According to r2SCAN meta-GGA, pyrite-type rhodium diselenide(100) surface has an E_surf of 0.43 J m-2. According to r2SCAN meta-GGA, HfZr4C4 [C2/m, No. 12] has a magnetization M of 0.00 μB/atom. According to r2SCAN meta-GGA, Al2Se2S [Cc, No. 9] has a shear modulus G of 24 GPa and an elastic modulus (E) of 57 GPa. According to r2SCAN meta-GGA, Zr5Te4(110) surface [I4/m, No. 87] has an E_surf of 0.49 J m-2.